r2SCAN meta-GGA run on Na3TaF8 in C2/c, -2% biaxial strain in the (100) plane finished: total energy per atom referenced to zero strain = 3.185 meV/atom, mean in-plane stress (negative in compression) = -1.855 GPa
r²SCAN+D3(BJ) run on InGa2Se4 in Pm finished: near-Fermi-level density of states (DOS, window half-width ≈ 0.4 eV) = 0.164 states/eV per atom